We ran r2SCAN+rVV10 on Ra2Sr2Sb2O (I4/mmm) and found that its mean atomic volume is 34.2 A^3/atom. We ran DFT-r2SCAN on LaTc4Ge2 (Cmmm) and found that its mean atomic volume is 17.9 A^3/atom. We ran DFT-r2SCAN on MgPd6Cu2 (P-3m1) and found that its mean atomic volume is 14.3 A^3/atom. We ran DFT-r2SCAN on Mn2Ni5Pt (Pbam) and found that its mean atomic volume is 11.9 A^3/atom. When Ni3Cu2Ge2 (R-3m) is calculated with DFT-r2SCAN, the mean atomic volume is 12.1 A^3/atom. We ran DFT-r2SCAN on Ba5Mg18Si13 (P-62m) and found that its mean atomic volume is 22.8 A^3/atom. We ran r2SCAN+rVV10 on RbLiTlBi (R3m) and found that its mean atomic volume is 34.5 A^3/atom. We ran DFT-r2SCAN on Cu2RhGa (F-43m) and found that its mean atomic volume is 12.7 A^3/atom. We ran DFT-r2SCAN on Ca2Ir2Zn (C2/c) and found that its mean atomic volume is 20.6 A^3/atom. We ran DFT-r2SCAN on SrAuSn2 (P21/m) and found that its mean atomic volume is 27.5 A^3/atom. When C10H16Cl3N5Os (C2/c) is calculated with r2SCAN+rVV10, the mean atomic volume is 10.5 A^3/atom. When La4GaTe2Se (P2/m) is calculated with r2SCAN+rVV10, the mean atomic volume is 31.8 A^3/atom. We ran DFT-r2SCAN on Tb8CoGa3 (P63mc) and found that its mean atomic volume is 25.1 A^3/atom. We ran DFT-r2SCAN on NaLiTiS3 (P21/m) and found that its mean atomic volume is 18.4 A^3/atom. When Ti12In3Sn (Pmmm) is calculated with DFT-r2SCAN, the mean atomic volume is 18.4 A^3/atom. When Rb2ICl (R-3m) is calculated with r2SCAN+rVV10, the mean atomic volume is 41.3 A^3/atom. When CaFeSn(PO4)3 (R3c) is calculated with r2SCAN+U, the mean atomic volume is 13.2 A^3/atom. When Cs2TlGdF6 (Fm-3m) is calculated with DFT-r2SCAN, the mean atomic volume is 23.0 A^3/atom. We ran r2SCAN+U on AlTiV2O6 (R3) and found that its mean atomic volume is 9.9 A^3/atom. When YNb2N4 (Cmcm) is calculated with DFT-r2SCAN, the mean atomic volume is 11.7 A^3/atom. When Fr2In2(Te4O10)(TeO3)2 (P-1) is calculated with DFT-r2SCAN, the mean atomic volume is 18.7 A^3/atom. We ran r2SCAN+rVV10 on KMgPaTe3 (P21/m) and found that its mean atomic volume is 35.0 A^3/atom. When La2Ga2Si (C2/m) is calculated with DFT-r2SCAN, the mean atomic volume is 24.9 A^3/atom. We ran DFT-r2SCAN on Zr3Ru2Ag (P4/mmm) and found that its mean atomic volume is 18.3 A^3/atom. When PbY2I2 (P-3m1) is calculated with r2SCAN+rVV10, the mean atomic volume is 35.6 A^3/atom. When C13H10CdFNO5 (P-1) is calculated with r2SCAN+rVV10, the mean atomic volume is 10.2 A^3/atom. When Ti6VRh5 (Immm) is calculated with DFT-r2SCAN, the mean atomic volume is 14.6 A^3/atom. When BiGa2Al(BO3)4 (C2) is calculated with DFT-r2SCAN, the mean atomic volume is 9.6 A^3/atom. We ran DFT-r2SCAN on Pd3Pt (I4/mmm) and found that its mean atomic volume is 15.0 A^3/atom. We ran DFT-r2SCAN on YAu4Sb (F-43m) and found that its mean atomic volume is 20.8 A^3/atom. When Sr15Pd5O24 (C2) is calculated with DFT-r2SCAN, the mean atomic volume is 14.6 A^3/atom. We ran DFT-r2SCAN on Nb2Mn3Ir (C2/m) and found that its mean atomic volume is 15.0 A^3/atom.